Task: estimate the PET-OMat-S (machine-learned potential) result for orthorhombic GaAl<sub>2</sub>P<sub>3</sub> (space group No. 20).
Answer: volume 20.9 Å³ per atom

Task: estimate the PBEsol result for Rb2Ga2SiGe (space group P-6m2) (+1% biaxial strain in the (0001) plane).
Answer: lowest optical phonon at the zone centre (negative if imaginary) 42.73 cm⁻¹

Q: What does PBEsol give for cubic Mn<sub>2</sub>OsSn (space group No. 216) (remark: doubtful)?
A: The formation energy is 0.18 eV per atom.

Q: What does HSE06 give for tetragonal Al<sub>2</sub>Sc<sub>2</sub>Zr (space group No. 139)?
A: The formation energy is -0.17 eV per atom.

Task: estimate the r2SCAN result for tetragonal NbAu<sub>3</sub> (space group No. 123).
Answer: volume 17.5 Å³ per atom

Q: What does PBEsol give for monoclinic CaRu<sub>2</sub>S<sub>4</sub>O<sub>2</sub> (space group No. 5)?
A: The formation energy is -0.83 eV per atom.

Task: estimate the r2SCAN+rVV10 result for ZrSi2Ge (space group I4/mmm) (on the lattice of ZrGa2Ge).
Answer: density of states within about 0.2 eV of the Fermi level 0.498 states/eV per atom and mean Fermi velocity 6.308 10⁵ m/s

Q: What does PBEsol give for tetragonal Na<sub>2</sub>HgGeSe<sub>4</sub> (space group No. 121)?
A: The volume is 23.8 Å³ per atom.